DFT results

Formula & System & Method & Remark & Result \\
\hline
Sb6 supported on trimethylsilylated α-cristobalite SiO2(101) with OSiMe3 and OH surface densities of 2.4 and 2.4 nm⁻², respectively & lowest-energy 3D or upright configuration & r²SCAN+rVV10 & may include a change of the surface itself & minimum intra-cluster Sb-Sb bond length 2.84 Å; d_min(H_surf) 2.93 Å; sum of the Bader charges of the cluster atoms 0.09 e; Hirshfeld-partitioned net spin moment on the supported cluster 0.0 Bohr magnetons; adhesion energy relative to the free cluster frozen in its supported geometry (positive = bound) 0.65 eV \\
Sb_4 on β-Si3N4(10-10) (4.5 NH2 nm⁻² and 4.5 NH nm⁻²) & lowest-energy 3D or upright configuration & r²SCAN+rVV10 & - & minimum intra-cluster Sb-Sb bond length 2.81 Å; d_min(H_surf) 3.07 Å; sum of the Bader charges of the cluster atoms 0.05 e; Hirshfeld-partitioned net spin moment on the supported cluster 0.0 Bohr magnetons; adhesion energy relative to the free cluster frozen in its supported geometry (positive = bound) 0.73 eV \\
Sb_3/Ge(100)-p(2×2), clean, asymmetric dimers & lowest-energy flat-lying configuration & r²SCAN+rVV10 & - & minimum intra-cluster Sb-Sb bond length 2.83 Å; d_min(Ge_surf) 2.66 Å; sum of the Bader charges of the cluster atoms 0.11 e; Hirshfeld-partitioned net spin moment on the supported cluster 0.0 Bohr magnetons; adhesion energy relative to the free cluster frozen in its supported geometry (positive = bound) 4.12 eV \\
Sb_3 cluster on the clean ZrN(100) surface & lowest-energy flat-lying configuration & r²SCAN+rVV10 & - & minimum intra-cluster Sb-Sb bond length 2.83 Å; d_min(Zr_surf) 3.06 Å; sum of the Bader charges of the cluster atoms -1.36 e; Hirshfeld-partitioned net spin moment on the supported cluster 0.0 Bohr magnetons; adhesion energy relative to the free cluster frozen in its supported geometry (positive = bound) 4.81 eV \\